Calculated properties

1. shorted capacitor of polar (Pca21) ZrO2 (001) on Ti-ended TiN(111) and under Mo(110), 8 cation planes thick, rock-salt TiN and bcc Mo strained to fit the film, abrupt single-domain model, polarization counted from cubic fluorite, polarized toward the top interface, at the interface that the polarization points away from: r2SCAN+rVV10 (remark: not checked against measurements) d(outermost film cations–first electrode plane) 2.82 Å, Δz_buckling (first electrode layer) 0.16 Å, areal Bader charge density of the nearer half of the electrode 6.06 e/nm², avg. Bader charge, outermost film O -1.41 e, greatest out-of-plane protrusion of the film's O atoms past its interfacial cation layer 1.68 Å
2. monoclinic ZrO2, defect pair of a Nb substitutional on Zr and H in an interstitial position (Nb_Zr–H_i), charge -1, spin 1/2, about C1 symmetry, nucleus: O with 2 Zr at 2.03 to 2.14 Å and 1 Nb at 2.08 Å, 2.08 Å from the atom with the most spin: DD-PBE0 on HSE06 geometries isotropic part of the ¹⁷O hyperfine tensor 4.06 MHz, axial component of the ¹⁷O hyperfine tensor, (A∥ − A_iso)/2 -3.45 MHz, nuclear quadrupole coupling constant of ¹⁷O -1.11 MHz, spin density integrated over the atom's Voronoi cell 0.037 electrons
3. CHC adsorbed on Rh(111) with an C precoverage of 4.0 nm⁻², 1.01 nm² of surface per periodic cell: rev-vdW-DF2 adsorbate net charge from Bader charge analysis -0.38 e, ΔΦ (after minus before adsorption) -0.29 eV, harmonic ν_max of the adsorbate 3158 cm^-1
4. scission of Al(CH3)Cl2* into AlCl2* and CH3* on Al-terminated ZrAl3 (110) in the D0₂₃ (ZrAl3-type) structure: rev-vdW-DF2 transition-state Al–C bond length for the bond being broken 2.47 Å, absolute value of the transition-state imaginary frequency, frozen slab 65 cm^-1, net Bader charge of the adsorbate at the transition state -1.28 e, ΔE_ZPE‡ for the forward reaction -0.01 eV
5. TiO2(001) (anatase, hydroxylated, terminal OH at 4.7 nm⁻²), surface Ti atom (bonded to 5 O, and to S of the adsorbate; 1.6 Å below the adsorbate-free surface's top heavy atom) beside intact adsorbed MeSH, 0.78 nm⁻² coverage: PBEsol ΔSCF on r2SCAN+rVV10 geometries (remark: its lab check passed, but had no case like this; the real surface's full reconstruction is left out; its calibration, in a metal, may not carry over; less sure for a transition metal in a compound) Ti 2p3/2 BE (vs. E_vac of the adsorbate-free surface, one-point calibration to experiment) 462.87 eV
6. InGaZnO4 (amorphous), reaction In-O + H2S → In-SH + H-O of one molecule with one In-O bond, at one 2.23 Å bond picked for a low transition state, with the attacked In bonded to 6 O, and the leaving O to 1 Ga, 2 Zn and 1 In at angles of 95°, 123° and 126° to the bond: PBE0-D3(BJ) on r2SCAN+rVV10 geometries (remark: a learned potential made the glass; the molecule falls apart with no barrier) computed Γ-point band gap of the product supercell 3.19 eV
7. cristobalite-like GeSe2 (I-42d, no. 122), Ni substitutional on Ge (Ni_Ge), atoms exchanged with reservoirs of the pure elements: rev-vdW-DF2 with HSE06 band edges (remark: not checked against measurements) formation energy ΔEf with the Fermi level at the center of the bandgap 1.36 eV, most stable charge state with the Fermi level at midgap -1 e
8. α-cristobalite SiO2(101) with 4.9 NH2 per 100 Å², etch step (*O)3Si(OH) + H2O(g) → (*O)2Si(OH)2 + *OH (H2O breaking the Si-O back bond, with a neighbouring group of the surface as the proton's relay), computational cell spanning 1.63 nm² in the surface plane: HSE06-D3(BJ)//r2SCAN+rVV10 with a CCSD(T) cluster correction (remark: not checked against measurements; the surface is metastable, as it has a lower form) binding energy of the reactant to the surface (negative if bound) -0.51 eV, energy of the product state with respect to the non-interacting reactants 0.10 eV
9. bare Ru(0001), C atom (bonded to 3 C) of intact adsorbed Pt(MeCp)Me3, coverage 0.99 per nm²: PBEsol ΔSCF on r2SCAN+rVV10 geometries (remark: not checked against measurements; partly dissociated, with a bond stretched by over 18%; at best metastable, as a reacted form is lower) core-level C 1s binding-energy shift (relative to C bonded to 3 C and Pt in gaseous Pt(MeCp)Me3, after adding the adsorbate-free surface's work function) -1.32 eV
10. β-Si3N4(10-10) with 4.5 NH2 and 4.5 NH per nm², after adsorbing 4.5 HF per nm², reaction HF(g) → HF(surface, split or whole), 1.32 nm² cell: r2SCAN+rVV10 (remark: not checked against measurements) average reaction energy from zero to this coverage -1.54 eV, incremental reaction energy, averaged from 3.0 per nm² up to this coverage -1.47 eV
11. α-quartz GeO2 (P3121), N on O's site next to Y on Ge's site, charge 0, spin 1, about C1 symmetry, nucleus: O with 1 Ge at 1.71 Å and 1 Y at 2.09 Å, 2.82 Å from the atom with the most spin: HSE06 smallest-magnitude principal value of the ¹⁷O hyperfine tensor -4.32 MHz, ¹⁷O principal hyperfine coupling constant (middle by magnitude) -4.51 MHz, oxygen-17 hyperfine interaction tensor eigenvalue farthest from zero -12.8 MHz, A_iso^core(¹⁷O) 2.16 MHz
12. wurtzite GaN, defect pair of a Be substitutional on Ga and a P substitutional on N (Be_Ga–P_N), charge +1, C1 symmetry, local vibrational mode: the 2nd highest of 8: RPBE at r2SCAN's lattice vibrational frequency in the harmonic approximation 801 cm^-1